{"formula": "non-crystalline InGaZnO₄", "case": "Ga atom (neighbours O at 1.80, 1.83 and 1.84 Å; H at 1.66 Å; nearest metal Zn at 2.91 Å; 1.66 Å from the defect) at an O vacancy holding one H (charge +1; as H on metal; the missing O was bonded to 1 In, 1 Ga and 1 Zn; nearest metals Ga at 2.0 Å, Zn at 2.0 Å, In at 2.5 Å, Zn at 3.2 Å and In at 3.4 Å)", "xc": "HSE06 on r2SCAN geometries", "remark": "such values missed their lab check; a learned potential made the glass", "nuclear quadrupole coupling constant C_Q of ⁷¹Ga [MHz]": 13.7, "η (EFG)": 0.62}